r²SCAN+rVV10 gives Y2Rh3Al [R-3m] a V/N of 17.6 Å³ per atom.
r2SCAN predicts that TaGeSi(11$\bar{2}$1) surface [P3$_{2}$12, #153] has a γ$_{surf}$ of 1.72 J/m^2.
r2SCAN predicts that MnGa$_{35}$N$_{36}$(110) surface [Cm, #8] has a γ$_{surf}$ of 1.79 J/m^2.
r2SCAN predicts that TmRuZn [Imma] has a formation energy of -0.46 eV atom⁻¹.
r²SCAN+rVV10 gives ordered Ga$_{0.75}$Al$_{0.25}$P(331) surface [P$\bar{4}$3m, #215] (remark: may be polar) a γ$_{surf}$ of 1.34 J/m^2.
r2SCAN predicts that La$_{2}$NiRh [Amm2, #38] has a modulus of rigidity of 17 GPa and an E-modulus of 47 GPa.
HSE06 predicts that NaLa2TaO6 [P21/c] has a computed minimum direct band gap of 5.85 eV.
r2SCAN predicts that ordered BeGeAs$_{0.5}$P$_{1.5}$ [C2, #5] has a V/N of 18.1 Å³ per atom.
the study of a defect (r²SCAN, against HSE06's band edges) gives interstitial Al in Bi12GeO20 [I23] a defect formation energy at mid-gap under the most favorable growth conditions of 2.36 eV and an energy to form the interstitial from its elemental reservoir at a mid-gap Fermi level of -2.72 eV.
r²SCAN (on a learned potential's structures, which DFT didn't relax again where its forces were small, with any size correction from that potential's own relaxations) gives SrY2O4 [Pnma] (ion: O, by: vacancy, directions: 3) an E$_{m}$ (O vacancy, 3D) of 1.37 eV.
r2SCAN predicts that Nb15AgB16 [Cmm2] has a modulus of rigidity of 187 GPa and an E-modulus of 452 GPa.
r2SCAN predicts that SrPd2Al9 [I41/amd] has a computed bandgap energy of 0.00 eV.
r2SCAN predicts that LaRhGeO [P4/nmm, #129] has a V/N of 18.5 Å³ per atom.
r2SCAN predicts that NbGe [Immm] has a bulk modulus of 155 GPa.
r2SCAN predicts that the (11-1) surface of NaBi5Ta4O18 [Cm] has a γ$_{surf}$ of 0.90 J/m^2.
r²SCAN+rVV10 predicts that zinc-blende CdS(110) surface has a γ$_{surf}$ of 0.58 J/m^2.
r2SCAN predicts that LaRuSiN [P4/nmm, #129] has a modulus of rigidity of 67 GPa and an E-modulus of 177 GPa.
r2SCAN predicts that Ba5Ti2N6 [P-1] has a modulus of rigidity of 31 GPa and an E-modulus of 81 GPa.
r2SCAN gives MnPd$_{2}$(001) surface [Cmmm, #65] a γ$_{surf}$ of 1.74 J/m^2.
r2SCAN predicts that CsCu$_{3}$S$_{2}$ [P$\bar{3}$m1, #164] has a bulk modulus of 19 GPa.
r²SCAN+rVV10 gives AgCdSb(331) surface [F$\bar{4}$3m, #216] a γ$_{surf}$ of 0.74 J/m^2.
r2SCAN predicts that Cu$_{2}$HfSn [P6$_{3}$/mmc, #194] has a V/N of 16.5 Å³ per atom.
r²SCAN+U predicts that MgFeSiO$_{4}$ olivine has a modulus of rigidity of 68 GPa and an E-modulus of 175 GPa.
HSE06 predicts that MgTa$_{2}$O$_{4}$ [Pnnm, #58] has a computed minimum direct band gap of 2.55 eV.
r2SCAN gives MgHf$_{2}$N$_{3}$(010) surface [Pnma, #62] an E$_{ad}$ (intact H$_{2}$O, r2SCAN) of -0.77 eV.
r²SCAN+rVV10 predicts that CaTlBi$_{2}$(210) surface [P4/mmm, #123] has an electron work function of 3.38 eV.
r2SCAN predicts that Sr$_{2}$NiTaO$_{6}$ [I4/m, #87] has a crystallographic density D$_{x}$ of 7.07 g/cm^3, an E$_{compound}$ − E$_{competing}$ phases of 28 meV/atom, an atomization energy per atom of 6.07 eV atom⁻¹ and a DOS at the Fermi level of 0.08 per eV per atom.
r2SCAN predicts that Cu$_{9}$SbAs$_{2}$S$_{12}$(112) surface [I$\bar{4}$2m, #121] has a γ$_{surf}$ of 0.36 J/m^2.
r2SCAN gives AgCuCdGeSe$_{4}$ [I$\bar{4}$, #82] a crystallographic density D$_{x}$ of 5.66 g/cm^3, an E$_{compound}$ − E$_{competing}$ phases of 7 meV/atom and an atomization energy per atom of 3.12 eV atom⁻¹.
r²SCAN+rVV10 predicts that the (10-10) surface of wurtzite GaAs [P63mc] has a semi-local DFT electron affinity (EA) of 4.00 eV and an ionization potential (semilocal DFT) of 5.04 eV. As measured, GaAs (F-43m) has an electron affinity of 4.07 eV (300 K). As measured, GaAs (phase not stated) has an ionisation energy of 5.47 eV (photothreshold).
PBEsol predicts that ordered Sr$_{0.25}$Ca$_{0.75}$NiS$_{2}$O$_{8}$(11$\bar{1}$) surface [C2, #5] (remark: may be polar) has a γ$_{surf}$ of 0.50 J/m^2.
r²SCAN+rVV10 predicts that Ga$_{4}$Se$_{3}$ [Pnnm, #58] has a formation energy of -0.48 eV atom⁻¹.